According to HSE06, a complex of hydrogen with silicon-site boron close to where HfO₂ meets (001)-oriented Si (0.0 Å into the amorphous HfO2 from interface 1, the upper (001) face of Si against HfO2) (remark: one site in one model; includes a wider rearrangement of the stack; the passivant doesn't stay bonded at the defect; not checked against measurements) has a binding energy (positive if bound) relative to interstitial H 7.9 Å into the Si (Fermi level at the VBM of Si) of 2.00 eV.
At the HSE06 level, a complex of hydrogen with silicon-site phosphorus close to where HfSiO₄ meets (001)-oriented Si (3.2 Å into the Si from interface 1, the upper (001) face of Si against HfSiO4) (remark: one site in one model; its depth differs with its charge; not checked against measurements) shows a binding energy (positive if bound) relative to interstitial H 7.9 Å into the Si (Fermi level at the VBM of Si) of 1.09 eV and a binding energy (positive if bound) relative to interstitial H 7.9 Å into the Si (Fermi level at mid-gap of Si) of 1.09 eV.